We ran r2SCAN+rVV10 on KBiHgSe3 in Cmcm and found that its magnetic moment is 0.0 μB/atom. We ran r2SCAN meta-GGA on GeSi in P63mc and found that its magnetic moment is 0.0 μB/atom. When Ge2ClF3 in P-3m1 is calculated with r2SCAN+rVV10, the magnetic moment is 0.0 μB/atom. When Sc4Ge2C in I4/mmm is calculated with r2SCAN meta-GGA, the magnetic moment is 0.0 μB/atom. We ran r2SCAN meta-GGA on PdPt2H2 in P-3m1 and found that its magnetic moment is 0.0 μB/atom. When scheelite-type lithium scandium tetrafluoride is calculated with r2SCAN meta-GGA, the magnetic moment is 0.0 μB/atom. When Cs2KBiBr6 in P2_1/c is calculated with r2SCAN+rVV10, the magnetic moment is 0.0 μB/atom. When Ba2GaAs2I in P-4m2 is calculated with r2SCAN meta-GGA, the magnetic moment is 0.0 μB/atom.